Simulation summary

| Formula | Space group | Method | Remark | Energy of mixing from Co and Ir in the P63/mmc structure [meV/atom] |
|---|---|---|---|---|
| Co1 Ir1 | C2/m | DFT (LDA) | doubtful: it includes the strain energy of another functional's geometry | -23.15 |